Calculated properties

When a 2D sheet of CrTiCl6 is calculated with PBEsol (remark: doubtful: the cell and its end members may not have kept one structure), the alloy formation energy referenced to the corresponding CrCl3 and TiCl3 sheets is 17.34 meV/atom.